Calculated properties

Formula	Symmetry	Case	Functional	Result	measured
wurtzite zinc(II) sulfide	P63mc, no. 186	-	DFT-r2SCAN	density 4.13 g/cc; ΔE vs. competing phases -597 meV per atom; E_coh per atom 3.19 eV atom⁻¹	density 4.09 g/cm³ (wurtzite 2H, X-ray density); ZnS (phase not stated): cohesive energy 602 kJ/mol (heats of formation)
KMoO3	Pm-3m	-	DFT-r2SCAN	volume 12 A^3/atom	-
ordered In0.75Ga0.25P	I-42m, no. 121	-	DFT-r2SCAN	magnetization M 0.0 μB per atom	-
Pb3Bi intermetallic	Pm-3m, no. 221	mu star: 0.09	linear response in PBEsol with spin-orbit coupling	electron-phonon coupling λ with spin-orbit coupling 1.95	-
TlPbBi2	P4/mmm	-	DFT-r2SCAN	magnetization M 0.0 μB per atom	-
zinc-blende gallium(III) antimonide	F-43m, no. 216	inversion: 0.86, field: 1.5	an eight-band model	calculated band gap of the junction material 0.86 eV	-
CaLaNiFeO6	Pc	-	DFT-HSE06	J1 (HSE06, AFM positive) -27.1 meV	-
zinc-blende indium(III) antimonide	F-43m, no. 216	-	r²SCAN+rVV10	density 5.67 g/cc; ΔE vs. competing phases -183 meV per atom; E_coh per atom 2.92 eV atom⁻¹	density 5.789 g/cm³ (cubic, single crystal, 298 K), cohesive energy 2.79 eV per atom (atomisation enthalpy)
beryllium telluride (BeTe)	F-43m, no. 216	-	DFT-r2SCAN	volume 23 A^3/atom	-
Mg3ZnO4	Pm-3m	-	DFT-r2SCAN	lightest principal electron mass 0.31 m₀; m*e along the heaviest axis 0.31 m₀; DOS effective mass of electrons mde 0.30 m₀; vertical energy gap from the conduction band edge to the next band up 3.96 eV; smallest vertical gap to the next band up among states near the conduction band edge 3.91 eV; hole effective mass in the lightest direction 0.92 m₀	-
β-elemental tin	I41/amd, no. 141	mu star: 0.09	anisotropic Eliashberg theory in PBEsol	superconducting critical temperature Tc (anisotropic Migdal–Eliashberg) 4.2 K	superconducting temperature 3.722 K (pure bulk)
MgZn2O3 (magnesium zinc oxide)	Imm2, no. 44	-	DFT-r2SCAN	volume 12 A^3/atom	-
rhombohedral CsGeBr3	R3m	-	DFT-r2SCAN	cost of alternating chains (X) in r2SCAN 0.26 eV/Å²; cost of alternating along a chain (X) in r2SCAN 6.4 eV/Å²; least force constant against tilts in r2SCAN 0.21 eV/Å² for each anion that moves	-
POCl2F	P21/c, no. 14	-	r²SCAN+rVV10	density 2.19 g/cc; ΔE vs. competing phases 14 meV per atom; E_coh per atom 3.71 eV atom⁻¹	-
Pb	Fm-3m	mu star: 0.09	DFT-PBEsol	superconducting temperature by Allen and Dynes's formula with spin-orbit coupling 8.0 K; logarithmic average frequency of the Eliashberg function α²F(ω) with spin-orbit effects 4.8 meV	-
rhombohedral CsGeCl3	R3m	kelvin: 350	dynamics in feram	ferroelectric–paraelectric transition temperature (feram) 634 K; polarisation at 350 K from feram molecular dynamics 31.0 μC/cm²	-